We ran r2SCAN+rVV10 with independent particles and HSE06's gap, at long wavelengths on Na2Sr(OH)2S·6H2O (space group P4mm) (gap: HSE06, wavelength: 589, thickness: 500) and found that its long-wave refractive index by independent particles is 1.64 and its long-wave birefringence by independent particles is 0.005.